{"formula": "Sn–O bond cleavage in Sn(OH)3-OSn(OH)3 (a cluster model of SnO2) by OH⁻ in aqueous solution", "case": "reactants plus 3 explicit H2O, etchant conc. 1 M, hydrolysis route", "xc": "ωB97M-V/SMD//B3LYP-D4", "remark": "this method missed its lab check; includes the metal's uptake of water; the metal may hold too few waters; forms with a further bridge, which can be much lower, were left out", "Gibbs energy of the reactant complex relative to the separated reactants (25 °C) [kJ/mol]": -154.2, "Gibbs energy of the transition state relative to the separated reactants (Sn-O breaks, 25 °C) [kJ/mol]": -109.0, "Gibbs energy of the product complex relative to the separated reactants (25 °C) [kJ/mol]": -109.3}
{"formula": "a-In-Ga-Zn-O (In:Ga:Zn = 1:3:2) containing an H_i defect", "case": "sample #3, 168 atoms", "xc": "r²SCAN + transition-state theory", "remark": "a learned potential made the glass; the activation energy is too high, to judge by measurements", "log10 of the diffusivity's Arrhenius prefactor in cm²/s (charge +1, 100 to 400 °C)": -1.8}